Simulation summary

Within HSE, the (010) surface of orthorhombic In2S3 (space group Fddd) (5.4 Å thick) is found to have a surface energy of 0.11 J/m².